First-principles data

We ran r2SCAN+rVV10 on a T-phase (P42/nmc) HfO2 (110) film with 6 layers of metal ions and vacuum on both sides (reference cell for hkl: 3.6 × 3.6 × 5.2 Å, adsorbate loading per face: 3 H2O per 26 Å²) (remark: not checked against measurements) and found that its ECoN in cation layer 1 from the surface (mean of both sides) is 7.7, its ECoN in cation layer 2 from the surface (mean of both sides) is 6.3 and its ECoN in cation layer 3 from the surface (mean of both sides) is 6.9.
When an O atom (bonded to 1 Ga and 2 Zn at 1.83 to 2.00 Å) in a-Ga-Zn-O (cation ratio Ga:Zn = 1:2) (quenched, defect-free, sample ID 2) is calculated with LAK on r2SCAN geometries (remark: such values missed their lab check; a learned potential made the glass), the ¹⁷O quadrupolar coupling constant C_Q is 4.76 MHz.
We ran ωB97X-D3(BJ) on gaseous Rh(hfac)(CO)2⁺ (doublet, cation of: dicarbonyl(hexafluoroacetylacetonato)rhodium) and found that its Rh–O distance (center to ligand) is 1.984 Å, its Rh–C distance (center to ligand) is 1.986 Å, its C–Rh–C angle is 94 degrees, its smallest angle between Rh–C and Rh–O bonds at the same Rh atom is 87 degrees, its θ_max(C–Rh–O) is 179 degrees and its O–Rh–O angle is 92 degrees.
When a Zn atom (bonded to 4 O at 1.92 to 2.00 Å) in low-density non-crystalline InGaZnO4 (mass density 4.75 g/cm³) (quenched, defect-free, sample ID 4) is calculated with DFT (r2SCAN) (remark: such values missed their lab check; a learned potential made the glass), the ⁶⁷Zn NQCC (C_Q) is -18.5 MHz and the asymmetry parameter of the nuclear quadrupole interaction is 0.85.
We ran HSE06 (relaxed in HSE06) on an O vacancy in amorphous In-Zn oxide (In:Zn = 5:1) (174-atom sample no. 5, Fermi level at the conduction band minimum, against ½O2) (remark: a learned potential made the glass; not checked against measurements; corrected for the glass's own relaxation) and found that its E_f + E_m (lowest formation energy, long-range migration barrier), q = +2 is 2.21 eV.
We ran r2SCAN+rVV10 on the reaction Si-O + HCl → Si-Cl + H-O of one molecule with one Si-O bond in methylated silica glass (SiCOH) with equal numbers of methyl groups and Si atoms (simulation cell Si22C22O33H66) (at one 1.65 Å bond selected for a low product energy, attacked Si coordinated by 3 O and 1 C, leaving O by 2 Si, Si–O–Si angle 128°) (remark: the glass is a bond-switching model) and found that its calculated gamma-point energy gap of the simulation cell before exposure to the molecule is 5.89 eV, its calculated E_g (supercell, Γ, pre-reaction complex) is 5.93 eV, its calculated transition-state band gap at Γ is 5.66 eV and its calculated Γ-point band gap of the product supercell is 5.94 eV.
When a parallel-plate capacitor of wurtzite-type Al0.67Sc0.33N(0001) with both Pd(111) plates grounded (thickness 8 cation layers, zigzag-chain ordering of the minority cation, fcc-Pd strained to the film's in-plane lattice, single domain, abrupt interfaces, P pointing from the first layer to the last) is calculated with r2SCAN+rVV10 (remark: not checked against measurements), the out-of-plane polar cation–anion displacement δ_z in cation plane 1 is 0.43 Å, the out-of-plane polar cation–anion displacement δ_z in cation plane 2 is 0.49 Å, the out-of-plane polar cation–anion displacement δ_z in cation plane 3 is 0.49 Å, the out-of-plane polar cation–anion displacement δ_z in cation plane 4 is 0.49 Å, the out-of-plane polar cation–anion displacement δ_z in cation plane 5 is 0.49 Å and the out-of-plane polar cation–anion displacement δ_z in cation plane 6 is 0.49 Å.
We ran r2SCAN+rVV10 on w-Al0.75Sc0.25N with 18.8% Si and 6.25% compensating vacancies on the cation sublattice (fully relaxed, single Al24Sc12Si9N48 SQS) and found that its mean Z*_⊥(N), perpendicular to c is -2.70 e and its mean Z*_zz of N (z ∥ c) is -2.87 e.